Si(100) (2×1) surface with two H per dimer, one on each dimer atom, reaction Si-H* + SiMe3(NEt2) → Si-SiMe3* + HNEt2 (ligand exchange on a hydrogen-ended surface), lateral cell area of 1.18 nm² by HSE06-D3(BJ)//r2SCAN+rVV10 (remark: not checked against measurements) -> reactant adsorption energy (negative if bound) -0.69 eV, reaction energy after desorption of the gaseous product, relative to the separated reactants -0.20 eV, reaction energy from separated reactants to adsorbed products, before desorption -0.59 eV, desorption energy of the gaseous product 0.38 eV
(0001)-oriented α-quartz (SiO2) with 9.7 × 10¹⁴ geminal surface hydroxyls per cm², etch step (*O)SiCl3 + HF(g) → *OH + SiCl3F(g) (HF breaking the last Si-O back bond; once the site has reacted with 1 HCl), 1.44 nm² slab model by HSE06-D3(BJ)//r2SCAN+rVV10 with a CCSD(T) cluster correction (remark: not checked against measurements) -> E_ads of the reactant (negative if bound) -0.40 eV, relative energy of the separated products (separated reactants = 0) -0.39 eV, reaction energy from separated reactants to adsorbed products -0.87 eV, desorption energy of the gas-phase product 0.48 eV